ordered Sn0.5Ge0.5Se (Pmc2_1, no. 26), +1% biaxial strain parallel to (001) by HSE06@PBE => computed electronic band gap 1.18 eV